Calculated properties

Crystal	Symmetry	System	Method	Remark	Result
Pca2₁ Hf0.5Zr0.5O2 with an uncompensated oxygen-vacancy concentration of 4.69% of the O sublattice	-	at zero stress, single quasirandom Hf16Zr16O61 supercell without domain walls, tensor axes: 1 long axis, 3 along P (P = 0 in fluorite)	PBEsol	not checked against measurements	elastic constant C11 368 GPa; elastic constant C22 362 GPa; elastic constant C33 319 GPa; elastic constant C23 117 GPa; elastic constant C13 113 GPa; elastic constant C12 152 GPa
gaseous SiFClI2	-	name: chlorofluorodiiodosilane	binary-encounter-Bethe (BEB) theory on Hartree-Fock orbitals with an ωB97M-V threshold	not checked against measurements	peak total electron-impact ionization cross section 15.7 Å²; electron energy at the peak of the ionization cross section 64 eV
adlayer of tmeda on Co/Si-terminated CoSi2(110)	-	1.62 nm² cell, tmeda: tetramethylethylenediamine	r2SCAN+rVV10//rev-vdW-DF2	not checked against measurements	mean adsorption energy per adsorbate (negative if bound) (0.6 per nm²) -1.71 eV; mean adsorption energy per adsorbate (negative if bound) (1.2 per nm²) -1.57 eV; mean adsorption energy per adsorbate (negative if bound) (1.9 per nm²) -1.27 eV; mean adsorption energy per adsorbate (negative if bound) (2.5 per nm²) -1.13 eV
isolated Al⁰–Hg⁰ atom pair	-	most stable electronic state found within the spin-unrestricted approach	scalar-relativistic r2SCAN	-	net number of unpaired spins (0.6 Å apart) 1; net number of unpaired spins (0.7 Å apart) 1; net number of unpaired spins (0.8 Å apart) 1; net number of unpaired spins (0.9 Å apart) 3; net number of unpaired spins (1 Å apart) 3; net number of unpaired spins (1.1 Å apart) 3
cubic Y2O3	Ia-3	vacancy of O next to a vacancy of O, charge -1, spin 1/2, about C2 symmetry, nucleus: Y with 5 O at 2.28 to 2.31 Å, 3.96 Å from the atom with the most spin, mean of 2 alike	DD-PBE0 on HSE06 geometries	-	net spin on the atom (in its Voronoi cell) 0.101 electrons
the gas-phase reaction AlHI2 → AlI + HI	-	-	PBE0-D3(BJ)	the same calculation in ωB97M-V missed its lab check on main-group barriers	activation enthalpy at 298 K (one step) 225.5 kJ/mol; activation entropy at 298 K and 1 bar (one step) 11 J/(mol K)
Pt(111) (clean surface)	-	reaction Hf(NEtMe)4 → C12H31HfN4* + H* (by C-H scission; Hf(NEtMe)4 = tetrakis(ethylmethylamido)hafnium), 1.07 nm² surface unit cell, gas-phase pressure of 10 Pa	transition-state theory on rev-vdW-DF2//r2SCAN+rVV10	this method missed its lab check on sticking probabilities; assumes that the H is carried off; crowded by its periodic images; its electronic state is in doubt; with estimated vibrations	log10 of the net rate per site in s⁻¹, ignoring competing reactions (150 °C) 4.1; log10 of the net rate per site in s⁻¹, ignoring competing reactions (250 °C) 4.1; log10 of the net rate per site in s⁻¹, ignoring competing reactions (350 °C) 4.0; log10 of the net rate per site in s⁻¹, ignoring competing reactions (450 °C) 4.0
amorphous SiO2 structure of typical density obtained via bond-switching moves	-	one CO molecule, static geometry at the minimum-energy site of one simulation cell, centre 3.03 Å from the closest atom of the guest-free glass, closest contact O···O = 2.96 Å	r2SCAN+rVV10	the glass is a bond-switching model	Bader charge of the molecule -0.01 e; bond length in the molecule 1.137 Å; largest displacement of an atom of the glass 0.14 Å; strain energy of the glass 0.02 eV
amorphous InGaZnO_x (In/Ga/Zn molar ratio 1/3/2)	-	O atom (bonded to 2 In and 1 Ga; 3.90 Å from the defect) at interstitial H (charge +1; as a hydroxyl; nearest metals Zn at 2.4 Å, Zn at 2.5 Å, In at 2.6 Å, Zn at 2.7 Å and Zn at 3.0 Å)	LAK on r2SCAN geometries	such values missed their lab check; a learned potential made the glass	quadrupole coupling C_Q of ¹⁷O 4.53 MHz
gas-phase ion-pair formation e⁻ + Si(NMe2)(OH) → Si(NMe2)⁺ + OH⁻ + e⁻	-	-	B2GP-PLYP-D3(BJ)//ωB97X-D3(BJ)	not checked against measurements	thermochemical threshold energy at 0 K 9.71 eV
Ir (iridium)	Fm-3m, #225	under uniaxial tension along [111], all other stress components relaxed	RPBE	-	true tensile stress (at 1% tensile strain) 5.71 GPa; true tensile stress (at 2.5% tensile strain) 13.5 GPa; true tensile stress (at 5% tensile strain) 24.3 GPa; true tensile stress (at 7.5% tensile strain) 32.8 GPa
hcp ruthenium	P6_3/mmc, #194	point defect P(Ru)	RPBE	the same calculation in PBEsol missed its lab check	isotropic principal value of the elastic dipole (positive if it expands the crystal) -2.7 eV
diamond-cubic Ge	Fd-3m	V on Ge's site, charge -1, 2 unpaired electrons, no free-carrier scattering, 1e20 defects/cm³	HSE06 (partly with r2SCAN force constants) + T-matrix and Boltzmann transport	the same calculation in r2SCAN missed its lab check on dopants that give free carriers; leaves out scattering by the defect's spin or reorientation; from a small supercell, whose images affect the defect strongly	lattice thermal conductivity at 300 K (free paths limited by boundaries to 20 nm) 7.02 W/(m K); lattice thermal conductivity at 300 K (free paths limited by boundaries to 100 nm) 13.5 W/(m K); lattice thermal conductivity at 300 K (free paths limited by boundaries to 1000 nm) 22.5 W/(m K)
gas-phase reaction Al(CH3)ClF → Al(CH3)Cl + F	-	-	RPBE//PBE0-D3(BJ)	not checked against measurements	reaction enthalpy at 298 K 620.9 kJ/mol
SiClCH2CHCH2* dissociation to SiCH2CHCH2* + Cl* on the CoSi(100) surface exposing both Co and Si	-	-	harmonic transition-state theory on r2SCAN+rVV10//rev-vdW-DF2	the same calculation in rev-vdW-DF2 missed its lab check on barriers; close to its periodic image, so may depend on the cell's size; the slab's lower magnetic state isn't used	log10 of the forward rate constant in s⁻¹ (200 °C) 8.5; log10 of the forward rate constant in s⁻¹ (300 °C) 9.3; log10 of the forward rate constant in s⁻¹ (400 °C) 9.9; log10 of the backward rate constant in s⁻¹ (300 °C, per site at unit coverages) 11.9
gaseous HiPr-amd	-	name: N,N'-diisopropylacetamidine	ωB97M-V//ωB97X-D3(BJ)	-	change in the cation's energy on relaxing from the neutral's geometry -0.35 eV
bond scission of adsorbed CH3C(CH)CH3 that gives CH3C(CH)CH2* and H* on copper (111)	-	-	rev-vdW-DF2	-	C-H distance in the transition state (breaking bond) 1.72 Å; magnitude of the transition state's imaginary frequency (rigid slab) 930 cm-1; net Bader charge on the adsorbate in the transition state -0.53 e; zero-point correction to the forward barrier -0.18 eV
C2H2O3²⁻ in water	-	singlet; ligand, in any protonation state: glycolate	ωB97M-V/SMD//B3LYP-D4 with 12 explicit outer waters	-	mean total intrinsic atomic orbital charge on the outer waters -0.74 e
surface reaction cyclo[CH2CH2CH2CH2CH2CH2](ads) → cyclo[CH2CH2CH2CH2CH2CH](ads) + H(ads) on Mo(111)	-	-	rev-vdW-DF2	this method missed its lab check	activation barrier from the adsorbed reactant 0.57 eV; energy of the transition state relative to the gas-phase reactant -0.03 eV
amorphous In-Ga-Zn oxide (In:Ga:Zn = 3:1:1)	-	In atom (bonded to 6 O; 3.46 Å from the defect) at an O vacancy (charge 0; the missing O was bonded to 1 In and 2 Ga; nearest metals Ga at 1.6 Å, In at 1.7 Å, Ga at 2.4 Å, Zn at 2.6 Å and In at 3.4 Å)	r2SCAN	such values missed their lab check, which had only other elements; a learned potential made the glass	quadrupole coupling C_Q of ¹¹⁵In -214 MHz; field-gradient asymmetry η 0.35
SiO2 on (001) silicon (model 3)	-	Si atom (bonded to 4 O at 1.53 to 1.69 Å; 1.5 Å from the defect's centre; 4.0 Å into the amorphous SiO2 from the interface) at an O dangling bond (backed by one Si) (charge -1; 5.5 Å into the amorphous SiO2 from the interface) in a stack	PBEsol ΔSCF on HSE06 geometries	atoms' shifts narrowly missed their lab check; one small model of the interface; the frozen core made Si's shifts 12% too large in test molecules; includes this model's interface dipole	core-level Si 2p binding-energy shift (relative to the mean line inside the Si without the defect) 0.89 eV; initial-state part of the Si 2p shift (relative to the mean line inside the Si without the defect) -1.43 eV; final-state (screening) part of the Si 2p shift (relative to the mean line inside the Si without the defect) 2.32 eV
amorphous InGaZnO_x (In/Ga/Zn molar ratio 1/1/4)	-	O atom (bonded to 1 In, 1 Ga and 1 Zn; 2.95 Å from the defect) at interstitial H (charge -1; as H on metal; nearest metals In at 1.8 Å, In at 2.0 Å, Zn at 3.0 Å, Zn at 3.0 Å and Zn at 3.2 Å)	LAK on r2SCAN geometries	such values missed their lab check; a learned potential made the glass; usually not the lowest form at this charge; includes a lasting rearrangement of the glass	quadrupole coupling C_Q of ¹⁷O 4.71 MHz
Mo–O bond cleavage in MoO2(OH)-OMoO2OH (MoO3 cluster model) by two HF molecules in aqueous solution	-	microsolvated by 3 additional H2O, c(preassociated etchant) = 1 mol/L, entering ligand first adds to the metal center	LC-ωPBE-D3(BJ)/SMD//B3LYP-D4	this method missed its lab check; in ωB97M-V/SMD it lies below a neighboring minimum, so is no barrier from that side; includes the metal's uptake of water; the metal may hold too few waters; forms with a further bridge, which can be much lower, were left out	Gibbs energy of the fourth transition state relative to the separated reactants (Mo-O breaks, 25 °C) 2.4 kJ/mol
YRuGa3	Pm-3m, #221	relaxed using the r2SCAN functional	PBEsol + Boltzmann transport with a constant relaxation time	the same calculation in r2SCAN missed its lab check on Hall coefficients for a constant mean free path; the mean Hall coefficient's sign depends on the scattering that is assumed	ordinary weak-field Hall coefficient at 295 K (negative if electron-like) -0.966 ×10⁻¹⁰ m³/C